When Y4Mg3In in R-3m is calculated with DFT (r2SCAN), the E_f is -0.27 eV per atom.

When MgInCrS₄ in #74 is calculated with DFT (r2SCAN), the max. atomic moment is 2.79 Bohr magnetons, the Js is 0.00 T and the energy by which FM order is favored over the best competing order is -9 meV per magnetic atom.

When the (11-22) facet of Mo₂Co₃Si Laves phase is calculated with DFT (r2SCAN), the work function φ is 4.38 eV.

We ran r2SCAN0 on Bi2Si3O9 in P63/m and found that its calculated Eg is 6.42 eV.

When BiAuO2 in Cmcm is calculated with DD-RSH-CAM with spin-orbit coupling, the calculated Eg is 1.74 eV.

We ran HSEsol on Cd₈Si₈Sb₁₅S in #5 and found that its mean atomic volume is 29.0 Å³/atom.

When the (111) facet of WZn₃ in #221 is calculated with DFT (r2SCAN), the surface energy per unit area is 2.04 J/m2.

We ran DFT (r2SCAN) on the (10-14) surface of Sm4Mg3Al in R-3m and found that its surface energy per unit area is 1.06 J/m2.